{"compound": "gas-phase protolysis Ru(acac)2(CO)2 + H2O2 → Ru(acac)(OOH)(CO)2 + Hacac", "system": "Hacac: acetylacetone (enol), acac: acetylacetonate", "method": "PBE0-D3(BJ)//ωB97X-D3(BJ)", "remark": "the same calculation in ωB97M-V missed its lab check on activation energies; the saddle lies below the separated products; part of the path wasn't followed, so the barrier may be higher", "ΔH‡(298 K) relative to separated reactants on the singlet surface [kJ mol⁻¹]": 20.9}
{"compound": "bimolecular gas-phase addition step GeH4 + WO2Cl2 → W(GeH3O)(OH)Cl2", "method": "ωB97M-V//ωB97X-D3(BJ)", "remark": "not checked against measurements; strong spin-orbit coupling is left out", "ΔH‡(298 K) relative to separated reactants on the singlet surface [kJ mol⁻¹]": 220.5}
{"compound": "homogeneous gas-phase protolytic reaction between Rh(CH2CHCH2)3 and CH3CH2OH producing Rh(CH2CHCH2)2(CH3CH2O) and CH3CHCH2", "method": "ωB97M-V//ωB97X-D3(BJ)", "remark": "this method missed its lab check on activation energies; the saddle lies below the separated products", "ΔH‡(298 K) relative to separated reactants on the singlet surface [kJ mol⁻¹]": 50.2}
{"compound": "gas-phase ligand-exchange reaction TaH2(CH3)Cl2 + SiH4 → TaH3Cl2 + SiH3CH3", "method": "PBE0-D3(BJ)//ωB97X-D3(BJ)", "remark": "not checked against measurements", "ΔH‡(298 K) relative to separated reactants on the singlet surface [kJ mol⁻¹]": 73.0}
{"compound": "gas-phase ligand exchange MoH2Cp2 + TiCl4 = MoHClCp2 + TiHCl3", "method": "PBE0-D3(BJ)//ωB97X-D3(BJ)", "remark": "not checked against measurements; the saddle lies below the separated products", "ΔH‡(298 K) relative to separated reactants on the singlet surface [kJ mol⁻¹]": 73.9}
{"compound": "formation of Sn(SiHClCH3)(CH3)3 from Sn(CH3)4 and SiHCl via gas-phase insertion", "method": "CCSD(T)//ωB97X-D3(BJ)", "remark": "the same calculation in ωB97M-V missed its lab check on activation energies; its basis overbinds saddles with such heavy atoms, so the barrier is probably too low", "ΔH‡(298 K) relative to separated reactants on the singlet surface [kJ mol⁻¹]": 18.0}
{"compound": "formation of Zn(CH2)(CH3) and HCl from Zn(CH3)2 and a free Cl atom via gas-phase abstraction", "method": "ωB97M-V//ωB97X-D3(BJ)", "remark": "this method missed its lab check on activation energies; the saddle lies below the separated products", "ΔH‡(298 K) relative to separated reactants on the doublet surface [kJ mol⁻¹]": -20.8}
{"compound": "gas-phase ligand-exchange reaction SiH3N(CH3)2 + BBr3 → SiH2BrN(CH3)2 + BHBr2", "method": "ωB97M-V//ωB97X-D3(BJ)", "remark": "not checked against measurements", "ΔH‡(298 K) relative to separated reactants on the singlet surface [kJ mol⁻¹]": 21.5}